First-principles data

MoP in P-6m2, free-standing 0.65 nm thick (11-20) film, 4 atomic layers; DFT (r2SCAN) (remark: not checked against measurements); excess energy with respect to bulk at 0 K: 0.698 eV/atom; excess energy per unit nominal surface area at 0 K: 2.51 J/m2
gas-phase reaction Hf(CH3)2Cp2 + Si(OH)(CH3)(OSiH3)2 → Hf(OSi(CH3)(OSiH3)2)(CH3)2Cp + CpH, second reactant: a molecular model of a silanol beside a methyl; surface modeled: a low-k organosilicate; ωB97X-D3(BJ); new Hf–O bond length in the first product: 1.96 Å; Mayer bond order between the newly bonded Hf and O atoms in the first product: 0.93; Hirshfeld charge q(Hf) in the first product: 0.69 e; length of the newly formed H–C bond in the second product: 1.11 Å; H–C Mayer bond order in the second product (new bond): 0.92